crystal, space group, system, theory, O adsorption energy (r2SCAN) [eV]
cubic RhCuAl2, "Fm-3m, no. 225", "(110) surface plane, slab: large", DFT (r2SCAN), -0.948
YZr2Sn, Cmcm, (010) surface, DFT (r2SCAN), -1.173